Simulation summary

Ga3Al3N4P2 in #156, neutral nitrogen vacancy (site 3 of 4), pure-element reservoirs, 36-atom supercell | SevenNet-l3i5 (machine-learned potential) | ΔEf: 3.75 eV
BaCu2O4 in I41/a, neutral O vacancy, 28-atom cell, from the pure elements | PBEsol | ΔEf: 1.58 eV
CrPd14Te in #123, neutral chromium-on-palladium antisite (site 4 of 5), pure-element reservoirs, 32-atom supercell | r2SCAN (remark: doubtful: it includes the strain energy of another functional's geometry) | ΔEf: -0.02 eV
ZrPd2Si2 in #139, neutral nitrogen interstitial, pure-element reservoirs, 25-atom supercell | SCAN (remark: doubtful: it includes the strain energy of another functional's geometry) | ΔEf: 0.21 eV
YScTl2Te4 in #10, neutral tellurium vacancy (next to 1 Sc, 3 Tl and 2 Y), pure-element reservoirs, 32-atom supercell | r2SCAN | ΔEf: 3.55 eV
TiPdGe in #216, neutral germanium vacancy, pure-element reservoirs, 48-atom supercell | r2SCAN | ΔEf: 4.07 eV
WTiMo2Te8 in #1, neutral tellurium vacancy (site 2 of 8), pure-element reservoirs, 24-atom supercell | r2SCAN (remark: doubtful: it includes the strain energy of another functional's geometry) | ΔEf: 1.38 eV
CuIn2AsTe2 in #119, neutral tellurium-on-arsenic antisite, pure-element reservoirs, 30-atom supercell | HSE06 (remark: doubtful: it includes the strain energy of another functional's geometry) | ΔEf: 0.93 eV